Cu [Fm-3m], interstitial hydrogen atom paired with a substitutional phosphorus atom on the copper site, cell with 108 lattice sites, defect–defect distance 3.16 Å, 3 bridging host atoms, H 6-fold coordinated to Cu
functional: r2SCAN
displacement of P from the ideal lattice site: 0.06 Å